DFT results

rocksalt BN
functional: SevenNet-l3i5 (machine-learned potential)
remark: doubtful: it includes the strain energy of another functional's geometry
formation energy from the elements: 0.87 eV per atom
observed: BN (phase not stated): formation enthalpy -252.4 kJ/mol (298 K)

In2AlBAs4 in Cm
functional: DFT (PBEsol)
formation energy from the elements: -0.01 eV per atom

trigonal AuNiSn2 in P3m1
functional: optB88-vdW
remark: doubtful: it includes the strain energy of another functional's geometry
formation energy from the elements: -0.21 eV per atom

orthorhombic AuSn8Sb in C222
functional: DFT (LDA)
remark: doubtful: it includes the strain energy of another functional's geometry
formation energy from the elements: 0.00 eV per atom

fluorite-type SnO2
functional: DFT (r2SCAN)
formation energy from the elements: -1.62 eV per atom
observed: SnO2 (P42/mnm): formation enthalpy -580.8 kJ/mol, or -2.0066 eV/atom (298 K, combustion calorimetry)

cubic BiScO3 in Pm-3m
functional: DFT (PBEsol)
formation energy from the elements: -2.14 eV per atom

hexagonal In3GaN4 in P63mc
functional: DFT (PBE)
formation energy from the elements: -0.03 eV per atom

AlSbP2Cl2 in P2/m
functional: DFT (PBEsol)
formation energy from the elements: -0.32 eV per atom